When Nb substituting for Zr in ZrTiPd2Cu2In2 [P-4m2] (1 in 4) is calculated with GGA-PBEsol, the substitution energy E_sub is 1.23 eV.

When K2MnF5 [P4/mmm] is calculated with GGA-PBEsol (remark: not the ground state), the atomic volume is 17.0 A^3/atom.

We ran optB88-vdW on the (11-20) surface of rhombohedral Ni2CuAl4 [R-3m] (8.1 Å thick film) and found that its D(E) averaged from about 0.2 eV below to about 0.2 eV above EF is 0.454 states/eV per atom.

We ran SCAN+rVV10 on the (001) surface of orthorhombic Ta2WGe6 [C222] (6.7 Å thick film) and found that its D(E) averaged from about 0.2 eV below to about 0.2 eV above EF is 0.754 states/eV per atom.

We ran MACE-MPA-0 (machine-learned potential) on the neutral P vacancy (V(P)) in cubic CaPtP [P213] (pure-element reservoirs, 24-atom supercell) and found that its formation energy is 1.85 eV.

When the (110) surface of monoclinic ZrTi3V2C6 [C2/m] (8.7 Å thick film) is calculated with GAM, the workfunction is 3.79 eV.

We ran HSE on the (010) surface of orthorhombic Be2CdSe3 [Fdd2] (5.8 Å thick film) and found that its E_surf is 0.40 J m-2.

We ran MACE-MPA-0+D3(BJ) (machine-learned potential) on BaCuBiSe3 [P21/m] (remark: without LO-TO splitting) and found that its top zone-centre optical mode is 182 cm^-1.

We ran LDA on O substituting for N (O(N)) (next to 4 Ti and 2 Zr) in tetragonal ZrTi3N4 [I4/mmm] (on 1 of 16 sublattice sites) (remark: doubtful: it includes the strain energy of another functional's geometry) and found that its substitution energy E_sub is -1.73 eV.

We ran LDA on Br substituting for O (5-fold site) in Ba4Ir2O9 [P-3m1] (1 in 18) (remark: doubtful: it includes the strain energy of another functional's geometry) and found that its substitution energy E_sub is 1.36 eV.

We ran GGA-PBEsol on PdAg2F5 [C2/c] and found that its Voigt–Reuss–Hill shear modulus is 10.96 GPa, its isotropic Young's modulus in the Voigt–Reuss–Hill (VRH) scheme is 30.85 GPa, its Poisson's ratio from the Hill-averaged bulk and shear moduli is 0.407, its longitudinal acoustic velocity (polycrystalline average) is 3.375 km/s, its transverse sound velocity vt of the polycrystalline aggregate is 1.338 km/s and its Debye temperature from elastic constants is 186.7 K.

When Cu substituting for Rh (next to 2 Rh and 6 Sn) in Rh3Sn4 [R-3m] (1 in 12) is calculated with MACE-MPA-0 (machine-learned potential), the substitution energy E_sub is 0.84 eV.